formula & space group & functional & effective mass of electrons [m_e] \\
\hline
GeN8Si4Zr & Pm, no. 6 & GGA-PBE & 0.69 \\